According to r2SCAN with half a core hole, an O atom (neighbours Ga at 1.86 Å (which has 4 O), Ga at 1.88 Å (4 O), Zn at 2.05 Å (5 O)) in glassy InGaZnO4 (pristine structure from quench run 1, 1 eV line broadening, absolute energy scale set by the measured peak of ZnO) (remark: such values missed their lab check; a learned potential made the glass) has an onset of the O K-edge absorption (where the cross-section reaches 0.25 Mb) of 532.19 eV, a centroid of the O K-edge absorption (over 528 to 548 eV) of 539.03 eV, a peak energy of the O K-edge absorption (1st of 3 peaks) of 535.0 eV, a peak energy of the O K-edge absorption (2nd of 3 peaks) of 538.3 eV and a peak energy of the O K-edge absorption (3rd of 3 peaks) of 540.0 eV.